{"formula": "Ni substituting for Ir at the Σ5 (310)[001] symmetric tilt grain boundary in CsCl-type IrAl", "case": "substituting on the most open Ir site, one solute atom per 0.85 nm²", "xc": "DFT (r2SCAN)", "remark": "not checked against measurements", "segregation energy relative to a substitutional site in bulk IrAl (negative = favorable segregation) [eV]": 0.35}